Computed values

## Ce₂Ta₃V₃S₁₂ (space group P-62m)
r²SCAN results
crystallographic density D_x: 5.61 g/cc
energy above the lowest-energy combination of other phases: 93 meV atom⁻¹
cohesive energy: 5.57 eV atom⁻¹
D(E_F): 0.09 per eV per atom